With optB88-vdW on rev-vdW-DF2 geometries, we obtain for an ordered monolayer of the amine C6H7N (R-NH2 → RNH2*, R = phenyl) on bare Pt(111) (3.75 molecules per nm², 1 per cell) (remark: not checked against measurements; noisy by about 0.05 eV) a work function of the bare surface of 6.00 eV.
Calculations on an ordered monolayer of the phosphonic acid C18H39O3P (R-PO(OH)2 → RPO3* + H2, R = octadecyl) on bare Ir(111) (4.49 molecules per nm², 2 per cell) with rev-vdW-DF2 (remark: not checked against measurements) yield a work function of the bare surface of 5.79 eV.
With BEEF-vdW on rev-vdW-DF2 geometries, we obtain for an ordered monolayer of C6H6O (R-OH → RO* + ½ H2, R = phenyl) on bare Ta(110) (4.35 molecules per nm², 2 per cell) (remark: not checked against measurements) a work function of the bare surface of 5.00 eV.
With optB88-vdW on rev-vdW-DF2 geometries, we obtain for an ordered monolayer of the phosphonic acid C6H2F5O3P (R-PO(OH)2 → RPO3H* + ½ H2, R = pentafluorophenyl) on bare Ag(111) (2.78 molecules per nm², 1 per cell) (remark: not checked against measurements; noisy by about 0.05 eV) a work function of the bare surface of 4.79 eV.